[PBE+D3(BJ)] germanium diselenide (GeSe2) (P-3m1), atomically thin sheet, 4 layers: density of states within about 0.2 eV of the Fermi energy = 0.272 states/eV per atom
[PBE] PtNi3 intermetallic (C2/c): density of states within about 0.2 eV of the Fermi energy = 1.588 states/eV per atom, DOS spin polarization near EF = -75.03 %, maximum spin magnetic moment on a single atom = 0.760 μ_B
[PBE+D2] FeCo2 intermetallic (P-3m1): density of states within about 0.2 eV of the Fermi energy = 0.975 states/eV per atom, Fermi velocity averaged over the Fermi surface = 3.119 10⁵ m/s, DOS spin polarization near EF = -59.14 %, maximum spin magnetic moment on a single atom = 2.417 μ_B
[PBE] ZrTiFe2H2 (zirconium titanium iron hydride) (Amm2): density of states within about 0.2 eV of the Fermi energy = 0.765 states/eV per atom, DOS spin polarization near EF = -17.31 %, maximum spin magnetic moment on a single atom = 0.326 μ_B